Computed values

H3 O6 Rb1 Se2 (space group P2₁2₁2₁) by r2SCAN meta-GGA -> average QTAIM charge of Rb 0.91 e, average QTAIM charge of H 0.65 e, average QTAIM charge of Se 2.07 e, average QTAIM charge of O -1.16 e
Cl6 Mn1 Rb1 Se1 (space group P1) by r2SCAN+U+rVV10 -> hole mass along an axis tilted 3° from [011] 1.7 m_0, hole mass along an axis tilted 4° from [01−1] 18 m_0, effective hole mass along a direction tilted 3° from the normal to the b–c plane 43 m_0
Tl2CuCo3F12 (space group P1) by r2SCAN+U -> mean atoms-in-molecules (AIM) basin volume for Tl 34.4 Å³, mean atoms-in-molecules (AIM) basin volume for Cu 8.7 Å³, mean atoms-in-molecules (AIM) basin volume for Co 7.8 Å³, mean atoms-in-molecules (AIM) basin volume for F 14.3 Å³
C₂₄H₂₁F₂NO₃ (space group P1) by r2SCAN+rVV10 -> DOS effective mass md* of the conduction band 6.6 m_0, CB effective density of states at 300 K 4.2e+20 cm⁻³, energy separation to the next conduction band 0.05 eV, hole effective mass 42 m_0, density-of-states mass md* for holes 15 m_0, effective density of states in the valence band at 300 K 1.5e+21 cm⁻³
H1 O7 P2 V1 (space group P2₁) by r2SCAN+U -> average vanadium spin moment with its induced spin polarisation included 2 μB
As2 Au3 Cs1 K2 (space group R-3m) by r2SCAN + SOC -> SOC-induced valence-band spin splitting 0.00 meV, k-linear spin-splitting coefficient of the valence band 0.00 eV Å, energy separation of the spin-split conduction bands 0.00 meV, spin-splitting coefficient α for conduction electrons 0.00 eV Å
Ga4 Ge4 La3 (space group Immm) by r2SCAN meta-GGA -> gallium 4p occupation number per atom 2.0, EF-referenced center of mass of the occupied Ga 4p partial DOS -3.91 eV, germanium 4s occupation number per atom 1.3, EF-referenced center of mass of the occupied Ge 4s partial DOS -8.89 eV, germanium 4p occupation number per atom 2.7, EF-referenced center of mass of the occupied Ge 4p partial DOS -3.55 eV
Ba4 Fe1 O12 Os2 (space group R-3m) by r2SCAN meta-GGA -> logarithmic derivative of the magnetic moment with respect to volume 0.19, modulus of hydrostatic compression 115 GPa
Cl6 Ni1 Pu1 Tl1 (space group P-31c) by r2SCAN+U -> formation enthalpy -1.67 eV/atom
Ag1 Cs1 Mn1 Te3 (space group P2₁/m) by HSE06 hybrid DFT -> calculated band gap 0.00 eV
F7 K2 Ta1 (space group Pnma) by r2SCAN + SOC -> SOC-induced valence-band spin splitting 0.00 meV, k-linear spin-splitting coefficient of the valence band 0.00 eV Å, energy separation of the spin-split conduction bands 0.00 meV, spin-splitting coefficient α for conduction electrons 0.00 eV Å
Ca1 Sb2 Te4 (space group R-3m) by r2SCAN+rVV10 -> centroid of the occupied Te 5p PDOS (E_VBM = 0) -2.54 eV
Ir1 Pt5 (space group Cmmm) by r2SCAN meta-GGA -> volume 15.1 Å³ per atom
Cs1 H3 Zn1 (space group P2₁/c) by r2SCAN meta-GGA -> average QTAIM charge of Cs 0.83 e, average QTAIM charge of Zn 0.66 e, average QTAIM charge of H -0.50 e
Ca3Cu2Ge4 (space group C2/m) by r2SCAN meta-GGA -> interband contribution to ε2 at 0.5 eV 13, interband contribution to ε2 at 0.75 eV 21, interband contribution to ε2 at 1 eV 14, interband contribution to ε2 at 1.25 eV 11, interband contribution to ε2 at 1.5 eV 10, interband contribution to ε2 at 2 eV 11
Br2 Cl4 Te1 Tl2 (space group I4/m) by r2SCAN+rVV10 -> electron eff. mass (ab plane) 1.1 m_0, electron effective mass along [001] 0.51 m_0